First-principles data

formula, symmetry, case, functional, remark, result
3C-SiC, -, "arsenic interstitial, chemical potentials referenced to the elemental phases", DFT-HSE06, a lower state may be missing; an unsure finite-size correction; the guest may have taken a host atom's site; not checked against measurements, E_form at the VBM (q = +5) 4.11 eV
cubic Y2O3, Ia-3, "interstitial Si, in the growth that favours it most, with chemical potentials relative to the elements of 0 eV for Si", r2SCAN with HSE06 band edges, a lower state may be missing; an unsure finite-size correction; not checked against measurements, E_form at the VBM (q = +4) -10.67 eV; energy of defect formation with the Fermi level at the gap centre 0.64 eV
ferroelectric LiNbO3, -, "silicon atom occupying an oxygen lattice site, optimal growth conditions for doping, Si at -1.95 eV and O at -3.56 eV on a chemical-potential scale where the pure elements are 0", r2SCAN with HSE06 band edges, an unsure finite-size correction; not checked against measurements, E_form at the VBM (q = +6) -18.49 eV; energy of defect formation with the Fermi level at the gap centre -3.40 eV
2H-WSe2, P63/mmc, "Sb on W's site, in the growth that favours it most, with chemical potentials relative to the elements of -0.71 eV for Sb and -1.82 eV for W", r2SCAN+rVV10 with HSE06 band edges, the defect may not keep this charge in a larger cell; not checked against measurements, E_form at the VBM (q = -3) 7.18 eV